Computed values

VSbO5 (space group P212121) by r2SCAN+U -> cell volume per atom 15.2 A^3/atom
cesium iodide CsI$_{7}$ (space group Cmcm, orthorhombic) by r2SCAN+rVV10 -> formation energy per atom -0.38 eV/atom
titanium aluminum carbide TiAl$_{8}$C$_{7}$ (space group R$\bar{3}$m, rhombohedral) by DFT-r2SCAN -> density 3.20 g/cc, energy above the lowest-energy combination of other phases 38 meV/atom, cohesive energy per atom 5.70 eV/atom, density of states at the Fermi energy 0.13 per eV per atom
titanium iron silicide Ti$_{2}$FeSi$_{2}$ (space group C2/m, monoclinic) by DFT-r2SCAN -> formation energy per atom -0.65 eV/atom
FeGeSi30 (space group P1), interstitial F by r2SCAN, against HSE06's band edges -> donor energy level below the bottom of the conduction band 0.95 eV, defect acceptor level above the valence band edge 0.83 eV, distance of the deepest charge transition level from the closer band edge 0.40 eV
rubidium silver bismuth oxide RbAgBi$_{2}$O$_{4}$ (space group C2/m, monoclinic), (010) facet, atoms: as cut, against: InP by band alignment in G0W0 (on r2SCAN's bands) -> G0W0 ionization potential 5.94 eV, E$_{vac}$ − E$_{CBM}$ (G_0W_0) 2.75 eV, G0W0 conduction band offset relative to InP 1.79 eV, G₀W₀ VBO for holes coming from InP -0.04 eV, minimum carrier injection barrier from InP in G0W0 -0.04 eV
bismuth arsenide BiAs (space group R3m, rhombohedral) by DFT-r2SCAN -> elastic shear modulus 23 GPa, tensile modulus 57 GPa
platinum gallium selenide PtGa$_{15}$Se$_{40}$ (space group P1, triclinic) by r2SCAN+rVV10 -> elastic shear modulus 13 GPa, tensile modulus 32 GPa
Bi3Sb (space group R3m), (0001) surface by r2SCAN+rVV10 -> surface energy per unit area 0.32 J/m2
chromium rhodium telluride CrRh$_{2}$Te$_{4}$ (space group C2/m, monoclinic), (20$\bar{1}$) facet by DFT-r2SCAN -> work function φ 4.68 eV
molybdenum silicide MoSi (space group P4/nmm, tetragonal) by DFT-r2SCAN -> average energy of a set of vacancies 2.89 eV
Hf3GeO8 (space group I-42m), interstitial P by r2SCAN, against HSE06's band edges -> donor energy level below the bottom of the conduction band 2.94 eV, defect acceptor level above the valence band edge 3.45 eV, distance of the deepest charge transition level from the closer band edge 2.94 eV
Cd2ZnTe2Se (space group Imm2) by DD-r2SCANH with spin-orbit coupling -> theoretical electronic band gap 1.54 eV
gallium vanadium oxide GaVO$_{3}$ (space group P$\bar{1}$, triclinic), neutral vanadium vacancy by r2SCAN+U -> net moment change per monovacancy (ΔM$_{vac}$) 1 μ_B
Ca$_{2}$Cu$_{2}$Ga intermetallic (space group Immm, orthorhombic), (013) facet by DFT-r2SCAN -> surface energy per unit area 0.90 J/m2
calcium palladium antimonide CaPd$_{4}$Sb$_{2}$ (space group P4$_{2}$/mnm, tetragonal), (211) facet, slab: large by BEEF-vdW, on RPBE's structures -> adsorption energy ΔE_O calculated with the BEEF-vdW functional 0.04 eV